First-principles data

| compound | case | theory | remark | saddle-point energy measured from the neutral passivated site and a gas-phase H<sub>2</sub>O molecule at infinite separation [eV] |
|---|---|---|---|---|
| Si DB backed by three C atoms near the 4H-SiC(11-20)/SiO<sub>2</sub> interface | 0.8 Å into the 4H-SiC from interface 1, total charge 0, reaction: Si-H + H2O → Si-OH + H2 | r2SCAN+rVV10 | one path at one site in one model; more than one step, with one saddle converged; not checked against measurements | 1.14 |